Crystal & Symmetry & System & Functional & Result \\
\hline
SrMn2F6 & P-31m & - & HSE & calculated bandgap energy 4.65 eV \\
Th$_{7}$Co$_{4}$Si$_{9}$ & P$\bar{6}$, no. 174 & - & r²SCAN & theoretical density 8.80 g/cm3; signed distance to the hull of all other phases (positive above) 156 meV/atom; cohesive energy per atom 5.72 eV per atom; Fermi-level density of states 0.55 per eV per atom \\
ordered Ni$_{3}$ZnGa$_{1.5}$Al$_{0.5}$ & P3m1, no. 156 & slab: large & r²SCAN & H adsorption energy (r2SCAN) -0.57 eV; ΔE_CH$_{3}$* (r2SCAN) 0.69 eV; E$_{ads}$(H) − E$_{ads}$(CH$_{3}$) (r²SCAN) -1.26 eV \\
FeRh$_{2}$Zn & P4/mmm, no. 123 & - & r²SCAN & theoretical density 10.20 g/cm3; signed distance to the hull of all other phases (positive above) -15 meV/atom; cohesive energy per atom 4.65 eV per atom; Fermi-level density of states 0.22 per eV per atom \\